Within HSE06 on r2SCAN geometries, an O atom (bonded to 1 In, 2 Ga and 1 Zn; 3.18 Å from the defect) at interstitial H (charge -1; as a hydroxyl; nearest metals Ga at 2.4 Å, Zn at 2.8 Å, In at 2.9 Å, Ga at 3.0 Å and Ga at 3.2 Å) in a-InGaZnO4 at a low density of 5.24 g/cm³ (remark: such values missed their lab check; a learned potential made the glass; it may ionize in a larger cell; metals trap two of the electrons, and in HSE06 such forms are almost never as stable as charge +1; includes a lasting rearrangement of the glass) is found to have a NQCC C_Q for ¹⁷O of -1.78 MHz.